MgPbSe2 (R-3m, #166), with the lattice vectors of PbCdSe2 / DFT-PBEsol / mean distance to the closest neighbouring atom: 2.875 Å / Mg-site bond length averaged over the 6 nearest neighbours: 2.810 Å
cubic boron arsenide, +2.4% equibiaxial strain in (110), other strain components zero / DFT-PBEsol / mean distance to the closest neighbouring atom: 2.092 Å / shortest As nearest-neighbour distance: 2.092 Å / distance from As to its farthest first-shell neighbor: 2.115 Å
scandium disilicate (C2/m, #12), with the lattice vectors of Y2Si2O7 / DFT-PBEsol / mean distance to the closest neighbouring atom: 1.760 Å / Sc-site bond length averaged over the 6 nearest neighbours: 2.224 Å
fluorite-type Ga2Pt (Fm-3m, #225), with the lattice vectors of AuGa2 / DFT-PBEsol / mean distance to the closest neighbouring atom: 2.635 Å / Pt-site bond length averaged over the 8 nearest neighbours: 2.635 Å
indium (I4/mmm, #139), +1.5% equibiaxial strain in (110), other strain components zero / DFT-PBEsol / mean distance to the closest neighbouring atom: 3.301 Å / shortest In nearest-neighbour distance: 3.301 Å / distance from In to its farthest first-shell neighbor: 3.402 Å
HfTa2CN2 (P3m1), on the lattice of HfZr2CN2 / DFT-PBEsol / mean distance to the closest neighbouring atom: 2.259 Å / Ta-site bond length averaged over the 6 nearest neighbours: 2.266 Å
AlWZrC (P6_3mc, #186), with the lattice vectors of NbWAlC / DFT-PBEsol / mean distance to the closest neighbouring atom: 2.278 Å / Zr-site bond length averaged over the 3 nearest neighbours: 2.211 Å
K2NiF6 (Fm-3m), on the lattice of K2SiF6 / DFT-r2SCAN / mean distance to the closest neighbouring atom: 2.019 Å / Ni-site bond length averaged over the 6 nearest neighbours: 1.784 Å
zinc(II) oxide, +2.25% equibiaxial strain in (0001), other strain components zero / DFT-PBEsol / mean distance to the closest neighbouring atom: 2.001 Å / shortest Zn nearest-neighbour distance: 2.001 Å / distance from Zn to its farthest first-shell neighbor: 2.004 Å
RuAl (P213), on the lattice of PtAl / DFT-PBEsol / mean distance to the closest neighbouring atom: 2.480 Å / Ru-site bond length averaged over the 7 nearest neighbours: 2.611 Å
zinc-blende AlP (F-43m), +3% biaxial strain in the (001) plane, other dimensions held / DFT-PBEsol / mean distance to the closest neighbouring atom: 2.416 Å / shortest P nearest-neighbour distance: 2.416 Å / distance from P to its farthest first-shell neighbor: 2.416 Å
GaYScN3 (P3m1, #156), with the lattice vectors of ScInGaN3 / DFT-PBEsol / mean distance to the closest neighbouring atom: 2.202 Å / Y-site bond length averaged over the 6 nearest neighbours: 2.315 Å
RbO3Br (R3m, #160), (0001) biaxial strain, ε = +1% / DFT-r2SCAN (remark: doubtful) / mean distance to the closest neighbouring atom: 1.952 Å
PbSr (Cmcm, #63), with the lattice vectors of SrSn / DFT-PBEsol / mean distance to the closest neighbouring atom: 3.202 Å / Pb-site bond length averaged over the 2 nearest neighbours: 3.045 Å
hcp hafnium (P6_3/mmc, #194), applied [0001]–[11-20] shear of +4.5% / DFT-PBEsol / mean distance to the closest neighbouring atom: 3.040 Å / shortest Hf nearest-neighbour distance: 3.040 Å / distance from Hf to its farthest first-shell neighbor: 3.160 Å
orthorhombic SiS2 (Ibam), +2.4% biaxial strain in the (100) plane, other dimensions held / PBE+D3(BJ) / mean distance to the closest neighbouring atom: 2.152 Å / shortest S nearest-neighbour distance: 2.152 Å / distance from S to its farthest first-shell neighbor: 2.152 Å
Al2IrLi (Fm-3m, #225), with the lattice vectors of LiIrGa2 / DFT-PBEsol / mean distance to the closest neighbouring atom: 2.605 Å / Al-site bond length averaged over the 8 nearest neighbours: 2.605 Å
lutetium dihydride (Fm-3m, #225), with the lattice vectors of LaH2 / DFT-PBEsol / mean distance to the closest neighbouring atom: 2.421 Å / Lu-site bond length averaged over the 8 nearest neighbours: 2.421 Å
tin arsenide (Fm-3m, #225), with the lattice vectors of SnTe / DFT-PBEsol / mean distance to the closest neighbouring atom: 3.139 Å / As-site bond length averaged over the 6 nearest neighbours: 3.139 Å
ordered Sc0.5Al0.5N (P3m1, #156), +2.4% equibiaxial strain in (0001), other strain components zero / DFT-PBEsol / mean distance to the closest neighbouring atom: 1.967 Å / shortest N nearest-neighbour distance: 1.902 Å / distance from N to its farthest first-shell neighbor: 2.174 Å
wurtzite GaN (P63mc), +1.5% biaxial strain in the (0001) plane, other dimensions held / DFT-PBEsol / mean distance to the closest neighbouring atom: 1.965 Å / shortest N nearest-neighbour distance: 1.965 Å / distance from N to its farthest first-shell neighbor: 1.968 Å
magnesium germanium nitride (R3m, #160), +2.4% equibiaxial strain in (0001), other strain components zero / DFT-PBEsol / mean distance to the closest neighbouring atom: 1.899 Å / shortest Ge nearest-neighbour distance: 1.770 Å / distance from Ge to its farthest first-shell neighbor: 2.032 Å
CuCaO2 (P4/mmm, #123), +2% equibiaxial strain in (100), other strain components zero / DFT-PBEsol / mean distance to the closest neighbouring atom: 2.065 Å / shortest O nearest-neighbour distance: 1.909 Å / distance from O to its farthest first-shell neighbor: 1.947 Å
C54-titanium disilicide, +2% equibiaxial strain in (001), other strain components zero / DFT-PBEsol / mean distance to the closest neighbouring atom: 2.538 Å / shortest Si nearest-neighbour distance: 2.532 Å / distance from Si to its farthest first-shell neighbor: 2.820 Å